When a surface Hf atom (bonded to 6 O and H; 1.6 Å below the adsorbate-free surface's top heavy atom) beside the adsorbed product of the step O-SiH2(NHtBu)* + H2O → O-SiH2(OH)* + tBuNH2 (earlier: SiH2(NHtBu)2 binds at O-H and loses NHtBu as tBuNH2) on (-111)-oriented monoclinic HfO₂ after surface hydroxylation (2.3 × 10¹⁴ terminal and 2.3 × 10¹⁴ bridging OH groups/cm²) (at a coverage of 0.76/nm²) is calculated with PBEsol ΔSCF on r2SCAN+rVV10 geometries (remark: its lab check passed, but had no case like this; the product may have lower forms; less sure for a transition metal in a compound), the XPS chemical shift of Hf 4f7/2 from the substrate component is 0.01 eV.